Computed values

Compound	Space group	Case	Theory	Remark	E$_{b}$ of one added Be atom [eV]	Relaxation volume Ω$_{rel}$ of an interstitial beryllium atom [Å3]	net cell magnetic moment change ΔM for one added Be atom [μB]
HfTi$_{2}$N$_{4}$	Cmcm, orthorhombic	$\mathrm{Be_{i}}$	r2SCAN	-	2.95	3.4	0.00
Pd$_{7}$In	I4/mmm, tetragonal	$\mathrm{Be_{i}}$	r2SCAN	-	0.68	10.6	0.00
DyPtBi	F-43m	interstitial Be	r2SCAN	4f moments left out	-2.79	6.4	0.00
Y$_{2}$(CN$_{2}$)$_{3}$	C2/m, monoclinic	$\mathrm{Be_{i}}$	r2SCAN	-	-1.84	2.5	0.00
MnCo$_{2}$	P$\bar{3}$m1, trigonal	$\mathrm{Be_{i}}$	r2SCAN	-	-1.87	12.0	0.07
Y$_{5}$Zr$_{3}$N$_{8}$	R$\bar{3}$m, rhombohedral	$\mathrm{Be_{i}}$	r2SCAN	-	-3.27	8.8	0.00
Sr8Al7	P213	interstitial Be	r2SCAN	-	-0.99	2.9	-1.72
Zr6O	P-31m	interstitial Be	PBEsol	-	-1.47	11.2	0.00
HfAs$_{2}$	Pnma, orthorhombic	$\mathrm{Be_{i}}$	r2SCAN	-	-1.48	10.5	0.00
LaNi$_{2}$ZnAl$_{4}$	Immm, orthorhombic	$\mathrm{Be_{i}}$	r2SCAN	-	-0.82	16.7	0.00